Formula & Case & Functional & Remark & Result \\
\hline
Sn-doped monoclinic Hf0.5Zr0.5O2 (P21/c) with 6.25% of cation sites substituted & clamped to the polar phase's (001) plane at 0% biaxial strain, in its own lowest orientation, one quasi-random Hf15Zr15Sn2O64 cell & r2SCAN+rVV10 & - & Q_Bader(Sn), mean 2.61 e; Q_Bader(Hf), mean 2.72 e; Q_Bader(Zr), mean 2.68 e; Q_Bader(O), mean -1.35 e \\
gas-phase dissociation GaMe(NCO)⁺ → Ga(NCO) + CH3⁺ & - & ωB97M-V//ωB97X-D3(BJ) & not checked against measurements & ΔE_diss(0 K) 3.73 eV \\
amorphous SiBCN (hydrogen content 8 at.%, cell composition Si28B24N54C8H10) & reaction B-N + H2O → B-OH + H-N of one molecule with one B-N bond, mean over 3 typical bonds & rev-vdW-DF2 on r2SCAN+rVV10 geometries & the same calculation in r2SCAN+rVV10 missed its lab check on reaction energies; the glass is a bond-switching model; this glass's gap and easiest reactions may be those of defects; many such bonds gave no path; at some sites the attacked bond doesn't fully break & product-state energy with the free molecule plus empty glass as the zero of energy (negative = more stable) -0.21 eV \\
amorphous HfO2 with 6.7 OH per nm² & reaction [C4H4N]* + HfCl4 → Cl* + [C4H4N]HfCl3 at a full inhibitor layer of pyrrole (bound by pyrrole + OH* → C4H4N* + H2O; 3.3 per nm²), less one molecule per cell,, 1.19 nm² cell, gas at 10 Pa & transition-state theory on rev-vdW-DF2//r2SCAN+rVV10 & not checked against measurements; in the adsorbed product the ligand only bridges to the surface; one patch of a glass that a learned potential made; the separated products may be too high; with estimated vibrations & Arrhenius activation energy for product desorption into the gas phase at 250 °C 0.72 eV; base-10 logarithm of the product desorption rate constant in s⁻¹ at 250 °C 11.5 \\
CaTiO3 crystallized in a perovskite lattice & (001) film clamped to the lattice of SrRuO3, space group Pmn21, pseudocubic axes a ≤ b, single domain at 0 K and fixed strain & r2SCAN+rVV10 with PBEsol's Born charges and ε∞ & this method missed its lab check; the cell is polar, so this may be a frozen ferroelectric's response; r2SCAN+rVV10 overestimates undoped CaTiO3's permittivity & through-thickness large-signal dielectric constant κ for a ±1 MV/cm field swing 62.2; P(1 MV/cm) − P(0) along the film normal 5.42 μC/cm²; energy stored per unit volume at a through-thickness field of 1 MV/cm 2.67 J/cm³ \\
reaction CH2CHO(g) → C2H3(g) + O(g) & parent molecule: vinoxy radical & CCSD(T)//ωB97X-D3(BJ) & not checked against measurements & bond cleavage energy at 0 K 5.37 eV \\
bare Ru(0001) slab & reaction SiMe3Cl → C3H8ClSi* + H* (by C-H scission; SiMe3Cl = chlorotrimethylsilane), 1.01 nm² cell, gas at 10 Pa & transition-state theory on r2SCAN+rVV10 & this method missed its lab check on sticking probabilities; assumes that the H is carried off & common logarithm of the net per-site reaction rate in s⁻¹ at 150 °C, competition from other reactions ignored 4.4; common logarithm of the net per-site reaction rate in s⁻¹ at 250 °C, competition from other reactions ignored 4.1; common logarithm of the net per-site reaction rate in s⁻¹ at 350 °C, competition from other reactions ignored 3.7; common logarithm of the net per-site reaction rate in s⁻¹ at 450 °C, competition from other reactions ignored 3.4 \\
m-HfO2 (P21/c) with 25 cat.% Zr filling consecutive cation layers one by one along the polar phase's a axis & stress-free, Hf24Zr8O64 cell & HSE06 & - & calculated electronic band gap (counting any defect levels) 5.45 eV \\
O vacancy near the Si(001)/SiO2 boundary (model no. 2) & 3.9 Å into the amorphous SiO2 from interface 1, at a site bonded to 2 Si & r²SCAN & one site in one model; shallow levels aren't counted & most stable charge state over the full Si bandgap 0.00 e \\
Al3Sc & loosely packed step along the [11-2] direction on the (111) facet, L12 structure, unreconstructed, one layer high, from the vicinal (132) surface with terraces 5.8 Å wide, second lowest-energy edge termination in PBEsol at midway chemical potentials, whose least coordinated atom is Al with 6 neighbours, with 0.33 fewer Sc atoms per period than the crystal and its terraces would have & LDA on rescaled PBEsol geometries & rough, as it depends on the slab's thickness; such dipoles came out smaller than the few measured ones & dipole moment per step-edge period μ_step (positive for a work function decrease) -0.024 D \\
gas-phase dissociative ionization e⁻ + GeCl(NMe2)2 → GeCl(NMe2)⁺ + NMe2 + 2 e⁻ & - & r2SCAN-D4//ωB97X-D3(BJ) & not checked against measurements & thermochemical threshold Eth(0 K) 9.12 eV \\
the gas-phase dissociative ionization e⁻ + MoEtCl4 → MoCl4 + C2H5⁺ + 2 e⁻ & - & ωB97M-V//ωB97X-D3(BJ) & not checked against measurements & thermochemical threshold Eth(0 K) 8.87 eV \\
amorphous Si3N4 with 4.3 NH2 and 4.3 NH per nm² & reaction C6H5S* + H2O → PhSH + OH* at a full inhibitor layer of benzenethiol (bound by PhSH + NH2* → C6H5S* + NH3; 3.4 per nm²), 1.16 nm² cell, gas at 10 Pa & transition-state theory on HSE06-D3(BJ)//r2SCAN+rVV10 & r2SCAN+rVV10 missed its lab check on layers' densities and losses; its edge-sharing tetrahedra may be unusually reactive; one patch of a glass that a learned potential made; the slab has a lower form & kB T² d ln k/dT for the reaction from the adsorbed state at 250 °C 1.28 eV; log10 k_fwd (k_fwd in s⁻¹, adsorbed reactant) at 250 °C 0.0; log10(k_rev/s⁻¹) at 250 °C -3.6; Arrhenius activation energy for product desorption into the gas phase at 250 °C 0.58 eV; base-10 logarithm of the product desorption rate constant in s⁻¹ at 250 °C 11.4; lg of the reactive collision probability at the surface at 250 °C -14.2 \\
Si & antimony–vacancy pair (E center) (Sb_Si–v_Si), net spin 0 μB at charge +1 and 1 μB at charge 0 & r²SCAN & the spin is unsure; such values missed their lab check & full width at half maximum of the emission band at 0 K for electron capture at charge +1 0.09 eV \\
bond breaking in a free ICl molecule to give neutral I and Cl atoms & - & PBE0-D3(BJ)//ωB97X-D3(BJ) & not checked against measurements & bond cleavage energy at 0 K 2.12 eV \\
amorphous SiO2 (densified) & reaction Si-O + HF → Si-F + H-O of one molecule with one Si-O bond, at one 1.62 Å bond picked as typical, with the attacked Si bonded to 4 O, and the leaving O to 2 Si at an angle of 139° to the bond, with the molecule beside it, before it reacts & r2SCAN+rVV10 & the glass is a bond-switching model & Si–O distance (attacked atom to leaving atom) 1.63 Å; internuclear distance r between the attacked silicon and the fluorine of the attacking molecule 4.66 Å; interatomic distance between the reacting molecule's F and the migrating H 0.94 Å; O···H distance (leaving atom to transferred atom) 3.17 Å \\